Computed values

K2Ca2BiAs (P4mm, No. 99) was studied in HSE06, where its calculated band gap equals 1.57 eV.
Within MS-B86bl, Zr3Ir6FeCo2 (C2/m, No. 12) (remark: not the ground state; doubtful: it includes the strain energy of another functional's geometry) is found to have an energy of mixing from ZrIr2Co and ZrIr2Fe in the P4/mmm structure of -6.182 meV/atom.